## C14H28CoN2O12 (P-1, no. 2)
r2SCAN+U+rVV10 results
formation energy: -0.63 eV/atom

## AlFeNaH6 (P312, no. 149)
r2SCAN results
formation energy: -0.20 eV/atom

## TiLi3F8 (Cmcm, no. 63)
r2SCAN results
formation energy: -3.12 eV/atom

## Fe4Ta (I4/m, no. 87)
r2SCAN results
formation energy: -0.01 eV/atom

## AlCu3Y2 (P63/mmc, no. 194)
r2SCAN results
formation energy: -0.32 eV/atom

## Al2O3 (C2/m, no. 12)
r2SCAN results
formation energy: -3.25 eV/atom
measured: Al2O3 (corundum, R-3c): formation enthalpy -1675.7 kJ/mol (single crystal, 298.15 K, combustion calorimetry)

## Ac3CeCs3Se8 (R-3m, no. 166)
r2SCAN+rVV10 results
formation energy: -2.03 eV/atom

## In2FeY6 (P-62m, no. 189)
r2SCAN results
formation energy: -0.30 eV/atom